DFT-HSE06 run on β-Ga2O3 in C2/m, Fe on Ga's site next to S on O's site, in its lowest form at each charge (remark: the supercell may bias an open shell's anisotropy; not checked against measurements) finished: formation energy change ΔE_form at the VBM for defect charge +2 and a -1.5% hydrostatic change in cell volume = 208 meV, formation energy change ΔE_form at the VBM for defect charge +2 and a +1.5% hydrostatic change in cell volume = -208 meV, ΔE_form (-2% biaxial strain, (001) plane, q = +2, E_F at VBM) = 262 meV, ΔE_form (+2% biaxial strain, (001) plane, q = +2, E_F at VBM) = -61 meV, ΔE^f (q = +2, E_F = E_v, σ ∥ [100], ε = -1%) = -26 meV, ΔE^f (q = +2, E_F = E_v, σ ∥ [100], ε = +1%) = 31 meV
DFT-r2SCAN run on MgO in Fm-3m, complex formed by N at the O position and Ti at the Mg position (N(O)–Ti(Mg)), charge +1, C4v symmetry, local vibrational mode: the only one, mainly a stretch of Ti-N (remark: its lab check passed, but had no case like this) finished: isotopic shift in harmonic frequency on replacing the defect's ¹⁴N with ¹⁵N = -20.5 cm⁻¹, isotope shift of the harmonic wavenumber for ⁴⁶Ti in place of ⁴⁸Ti at a Ti 1.81 Å from the defect's N = 2.5 cm⁻¹
r2SCAN+rVV10//rev-vdW-DF2 run on reaction Cu(P(CH3)3)(acac)* → Cu(P(CH3)3)* + acac* on Al/Cu-terminated η2-CuAl(001) (axes b < c < a), acac: acetylacetonate (remark: the same calculation in rev-vdW-DF2 missed its lab check) finished: energy barrier for the surface reaction from the adsorbed initial state = 0.43 eV, transition-state level on the energy profile, with the gas-phase reactant as zero = -3.18 eV
DFT-HSE06 run on vacant O site near the boundary between non-crystalline HfO2 and non-crystalline SiO2, a-HfO2 side of interface 1, d = 5.5 Å (remark: one site in one model; a lower structure may be missing; this method missed its lab check) finished: (+2/+1) charge transition level above the VBM of amorphous HfO2 = 3.72 eV
HISS run on HfZrO4 in Pc, Sr at the Hf position (Sr(Hf)), total magnetic moment 1 μB for q = -1 and 0 μB for q = -2 (remark: one charge is never the lowest (negative U); such values missed their lab check) finished: vertical photoluminescence energy for electron capture at charge -1 = 3.23 eV, vertical excitation energy from the defect level to the CBM, initial charge state -2 = 6.45 eV
harmonic transition-state theory on RPBE//rev-vdW-DF2 run on surface SiH3N(CH3)2 splitting into N(CH3)2 and SiH3, all adsorbed, on Co/Si-terminated CoSi(100) precovered with 3.4 CO per nm², in-plane cell area 1.17 nm² (remark: an adsorbed state may be short-lived; it may split as it lands; only an estimate, as no saddle converged; may be too fast, as any rise to the separated fragments isn't counted) finished: log10 of the forward rate coefficient in s⁻¹ at 200 °C = 1.9, log10 of the forward rate coefficient in s⁻¹ at 300 °C = 4.0, log10 of the forward rate coefficient in s⁻¹ at 400 °C = 5.4
DFT (LDA) run on Pca2₁ ZrO2 with 3.12% Be on cation sites, compensated by vacancies on 1.56% of O sites, ε = 0% (biaxial), (111) film, Zr31BeO63 SQS supercell, uniform P reversal, oxygen moving across the cation planes via a Pbcm structure (remark: not checked against measurements) finished: energy barrier to polarisation reversal, ΔE_b = 139.7 meV per formula unit, energy offset of the reversed-polarization state from the starting state, without dopant migration = 10.5 meV per formula unit, P_s = ΔP/2 along the c axis = 70.8 μC/cm²
r2SCAN ΔSCF on r2SCAN+rVV10 geometries run on clean Al(111) surface, Cl atom (bonded to Mo, and to Al of the surface; one of 4 alike) of intact adsorbed MoCl5, adsorbed at an areal density of 0.91/nm² (remark: its lab check passed, but had no case like this; may be in another magnetic state) finished: Cl 2p3/2 core-level binding energy relative to E_F (calibrated against one experimental peak) = 197.55 eV
DFT-HSE06 run on HfO2 in Pca21, La on Hf's site, charge +1, spin 1, about C1 symmetry, nucleus: O with 2 Hf at 2.02 to 2.13 Å, 1 O at 2.29 Å and 1 La at 2.49 Å, 2.29 Å from the atom with the most spin (remark: a lower, rearranged state exists; the defect's images may have set the spin's place; the electron may be partly the host's own) finished: ¹⁷O HFC principal value A_ii (lowest in magnitude) = 6.46 MHz, oxygen-17 hyperfine interaction tensor eigenvalue with the middle absolute value = 7.05 MHz, largest-magnitude principal value of the ¹⁷O hyperfine tensor = -83.4 MHz, core contribution to the ¹⁷O Fermi contact term = 25.8 MHz
DFT-r2SCAN run on amorphous In-Ga-Zn oxide (In:Ga:Zn = 1:1:2), O atom (bonded to 1 Ga and 2 Zn; 3.96 Å from the defect) at an O vacancy holding one H (charge -1; as H on metal; the missing O was bonded to 1 In, 1 Ga and 2 Zn; nearest metals In at 1.7 Å, Zn at 2.1 Å, Zn at 2.2 Å, Ga at 2.6 Å and Ga at 3.5 Å) (remark: not checked against measurements; a learned potential made the glass; metals trap two of the electrons, and in HSE06 such forms are almost never as stable as charge +1; without the cell's charged background, about 0.2 eV higher per unit of positive charge; with the core hole its sign may differ) finished: O 1s binding energy shift in the initial-state approximation, relative to the O mean in the pristine film = -0.54 eV, initial-state ΔBE(O 1s) vs. the same atom without the defect = -0.12 eV
RPBE run on diffusion of the pair of substitutional P and a vacancy on Si sites along the (011) twin boundary in C54 TiSi2, with a the shortest axis and c the longest (remark: not checked against measurements) finished: migration barrier along [100] = 0.95 eV, migration barrier along [01-1] = 0.95 eV, lowest-direction migration energy relative to bulk = 0.34 eV, migration barrier in the easiest direction minus the bulk's, plus the segregation energy = -0.08 eV
harmonic transition-state theory on r2SCAN+rVV10//rev-vdW-DF2 run on cleavage of hydrogen from surface-bound CH3C(CH)OH, with CH3C(CH)O and H both staying adsorbed, on NiAl(100) terminated by aluminum (remark: the same calculation in rev-vdW-DF2 missed its lab check on barriers) finished: log10 of the forward rate coefficient in s⁻¹ at 200 °C = 10.9, log10 of the forward rate coefficient in s⁻¹ at 300 °C = 11.2, log10 of the forward rate coefficient in s⁻¹ at 400 °C = 11.4, 300 °C reverse rate constant per site at unit coverages, log10(k/s⁻¹) = -4.5
HISS run on cubic BAs, Sb at the B position (Sb(B)), total magnetic moment 1 μB for q = +1 and 0 μB for q = 0 (remark: other motions may carry the capture; such barriers missed their lab check, and real ones can be far lower) finished: electron capture barrier from Marcus theory (initial charge state +1) = 0.08 eV
r2SCAN on HSE06 geometries run on monoclinic ZrO2, complex formed by Mg at the Zr position and Ta at the Zr position (Mg(Zr)–Ta(Zr)), charge 0, spin 1/2, about C1 symmetry, nucleus: Mg with 6 O at 2.08 to 2.24 Å, part of the defect, 2.18 Å from the atom with the most spin (remark: this charge is never the stable one) finished: site spin magnetisation (Voronoi-cell integration) = -0.004 electrons
LAK ΔSCF on r2SCAN geometries run on monoclinic HfO2(001) between TaC(001) electrodes, O atom (bonded to 3 Hf at 2.11 to 2.25 Å and 1 Ta at 2.23 Å; 3.8 Å from the defect's centre; 2.2 Å into the monoclinic HfO2(001) from the electrode's outer plane) at an O vacancy (2.1 Å into the monoclinic HfO2(001) from the electrode's outer plane) in a stack (remark: atoms' shifts narrowly missed their lab check; one small model of the interface; the stack has a lower, rebuilt form; atoms move off their sites) finished: O 1s core-level shift relative to the same atom in the defect-free structure = 0.60 eV
r2SCAN+rVV10 on rev-vdW-DF2 geometries run on pristine (110) surface of rutile GeO2, ordered monolayer of the sulfonic acid C8H18O3S (R-SO3H → RSO3* + H*, R = octyl, H* on a surface anion), surface density 4.2 molecules per nm², 3 in each cell (remark: this kind of calculation missed its lab check; sensitive to the slab's thickness; such changes were mostly too negative; not every molecule is bonded to the surface) finished: ΔWF upon coating (vacuum-level offset, band bending not included) = -1.73 eV
harmonic transition-state theory on RPBE//rev-vdW-DF2 run on reaction Ru(C2H5)Cp(CO)2* + O* → Ru(C2H5)(CO)2* + cyclo[CH(O)CHCHCHCH]* on Ru(0001) precovered with 7.5 O per nm², in-plane cell area 1.59 nm² (remark: an adsorbed state may be short-lived; the barrier may be far too high, as the path may not begin at the reactant's lowest pose; the barrier may be too low, as DFT didn't follow the whole path; DFT didn't follow the whole path; may be too fast, as any rise to the separated fragments isn't counted) finished: log10 k_fwd (s⁻¹ per site, unit coverages) at 200 °C = -15.4, log10 k_fwd (s⁻¹ per site, unit coverages) at 300 °C = -10.2, log10 k_fwd (s⁻¹ per site, unit coverages) at 400 °C = -6.5
r2SCAN+rVV10 run on clean 2×2-reconstructed AlN(0001) with aluminum adatoms, reaction Zn(C2H5)2(g) → ZnC2H5* + C2H5* (dissociative adsorption; ZnC2H5 goes to the Al adatom and C2H5 to the Al rest atom) at an adatom and the nearest rest atom (bare Al and bare Al), in-plane supercell area of 1.00 nm² finished: outward dipole moment change of the cell, from the pre-step surface to the adsorbed products = -0.05 e Å
ωB97X-D3(BJ) run on gaseous NbCl5(OMe2)⁺, doublet, cation of: pentachloro(dimethyl ether)niobium finished: maximum Hirshfeld N_α − N_β on one Cl atom = 0.50, Hirshfeld spin population on the dimethyl ether ligand = 0.00
LAK with a full core hole on r2SCAN geometries run on amorphous InGaZnO4 of low density (5.24 g/cm³), O atom (of those within 4 Å) whose 1s level changes most at an O vacancy (charge 0) (remark: such values missed their lab check; a learned potential made the glass; some sites aren't minima in HSE06; some sites include a lasting rearrangement of the glass) finished: displacement of the oxygen K-edge absorption threshold energy from the same atom's defect-free value, maximum over 33 sites = 0.64 eV, standard deviation (1σ) of the O K-edge absorption onset shift over 33 sites = 0.36 eV, O K-edge onset shift relative to the same atom without the defect, averaged over the 4 sites bonded to 1 Ga and 2 Zn = -0.06 eV, O K-edge onset shift relative to the same atom without the defect, averaged over the 3 sites bonded to 1 Ga and 3 Zn = -0.30 eV, O K-edge onset shift relative to the same atom without the defect, averaged over the 5 sites bonded to 1 In and 2 Ga = -0.17 eV, mean O K-edge threshold shift with respect to the defect-free structure at the same site, 8 sites bonded to 1 In, 1 Ga and 1 Zn = -0.30 eV
LDA on r2SCAN+rVV10 geometries run on suspended 6-cation-layer-thick TiO2 membrane cut parallel to the (101) plane of anatase (I41/amd), bare 2×1 supercell of 39 Å² with 1 Sr substituting for Ti and 1 O vacancy, dopants in cation layer 2 from the surface (remark: not checked against measurements) finished: solution energy (taking up rock-salt SrO and giving off rutile TiO2) = 1.046 eV per Sr, dopant-induced shift in the vacuum-level step ΔE_vac (dopant side minus far side) = 0.26 eV
r2SCAN with semicore states run on amorphous In-Ga mixed oxide with a molar In-to-Ga ratio of 1:2, O atom (bonded to 2 In and 2 Ga at 1.88 to 2.31 Å), non-defective cell, melt-quench realization 3 (remark: such values missed their lab check; a learned potential made the glass) finished: electric quadrupole coupling constant C_Q of the O-17 nucleus = 2.90 MHz
DFT (LDA) run on rock-salt MgO with 4 Be for Mg in 16 formula units, one quasi-random cell, (111) film clamped to the lattice of VN, space group P1, pseudocubic axes a ≤ b ≤ c (remark: the same calculation in r2SCAN+rVV10 missed its lab check; for one orientation of the dopants; the film keeps a shear from its dopants' order; r2SCAN+rVV10 missed a lab check of how strain shifts anatase's soft mode) finished: soft-mode frequency along the a axis = 420 cm⁻¹
rev-vdW-DF2 run on CH2N(ads) → CH2(ads) + N(ads) on Ti5Si3(0001) with mixed Si/Ti termination (remark: not checked against measurements; the program warned about an electronic state; an adsorbed atom has sunk below the surface) finished: Δ_rE for separately adsorbed species = -2.89 eV
DFT-PBEsol run on cluster of 5 Co atoms on the bare monoclinic WO3(001) surface, unreacted with the surface (remark: the same calculation in r2SCAN+rVV10 missed its lab check; an atom lies within the surface; the flat form isn't level) finished: E_upright/heaped − E_flat = -0.55 eV
DFT-HSE06 run on MgZnSe2 in P-4m2, Co on Mg's site, an ordered alloy finished: nearest-neighbor Co-Se distance (charge state 0) = 2.45 Å, cobalt displacement from the lattice site in the 0 charge state = 0.01 Å, nearest-neighbor Co-Se distance (charge state -1) = 2.42 Å, cobalt displacement from the lattice site in the -1 charge state = 0.15 Å
DFT-HSE06 run on β-Si3N4 in P63/m, vanadium (V, which isn't a vacancy) on Si's site, charge -2, spin 3/2, about Cs symmetry, nucleus: N with 2 Si at 1.66 Å and 1 V at 2.00 Å, 2.0 Å from the atom with the most spin finished: principal component of A(¹⁴N) with the smallest absolute value = -3.77 MHz, intermediate-magnitude principal value of the ¹⁴N hyperfine tensor = -3.79 MHz, principal ¹⁴N hyperfine coupling constant of largest magnitude = -3.97 MHz, core spin-polarisation contribution to the ¹⁴N Fermi contact term = -0.06 MHz
dielectric-dependent range-separated hybrid r2SCAN run on N atom adsorbed on the surface of a freestanding 1T-ZrS2 monolayer (remark: a further charge may be stable) finished: lowest-energy charge state for a mid-gap Fermi level = 0.00 e, q_max (stable charge states) = 1 e, lower end of the range of stable charges = -1 e
PBEsol on HSE06 geometries run on diamond cubic Si in Fd-3m, complex formed by substitutional Au and substitutional Ge (Au(Si)–Ge(Si)), charge 0, spin 3/2, about C3v symmetry, nucleus: Si with 3 Si at 2.34 Å and 1 Au at 2.42 Å, 2.42 Å from the atom with the most spin, mean of 3 alike (remark: the ground state is unsure) finished: site spin magnetisation (Voronoi-cell integration) = 0.248 electrons
harmonic transition-state theory on optB88-vdW//rev-vdW-DF2 run on H2O2* → OOH* + H* on Rh(111) at a MeCp precoverage of 1.9 nm⁻², in-plane cell area 1.57 nm² (remark: the same calculation in rev-vdW-DF2 missed its lab check on clean surfaces' barriers; any barrier to entering the layer is left out) finished: log10 of the reactive sticking coefficient at 300 °C, neglecting site blocking by the layer = -0.1
DFT-r2SCAN run on Pca2₁ Hf0.5Zr0.5O2:C (1.56% anion-site substitution, 1.56% of O sites vacant for charge compensation), 0 GPa, Hf16Zr16CO62 quasirandom supercell, single configuration, single domain, 1-axis on the long axis, 3-axis on the polarization vector as defined from cubic fluorite (remark: not checked against measurements) finished: C11 = 355 GPa, C22 = 411 GPa, C33 = 411 GPa, C23 = 136 GPa, C13 = 109 GPa, C12 = 139 GPa
DFT-r2SCAN run on missing oxygen atom near the interface of o-Hf0.5Zr0.5O2(100) on a-SiO2, 0.6 Å into the amorphous SiO2 from interface 1, total charge +2, reaction: H in the O vacancy + H on a nearby anion → the vacancy + H2 (remark: one path at one site in one model; more than one step, with one saddle converged; not checked against measurements) finished: ΔE‡ (forward) = 2.18 eV